We ran rev-vdW-DF2 on Mo(CH3)Cl3 on Mo(110) (remark: a bond is so stretched that an adsorbate may be little more than its pieces) and found that its shortest bond from adsorbate Mo to surface Mo is 2.50 Å, its shortest bond from adsorbate C to surface Mo is 2.38 Å, its shortest bond from adsorbate H to surface Mo is 2.06 Å, its shortest bond from adsorbate Cl to surface Mo is 2.52 Å, its Mo-C bond length within the adsorbate is 2.17 Å and its longest C-H bond length within the adsorbate is 1.15 Å.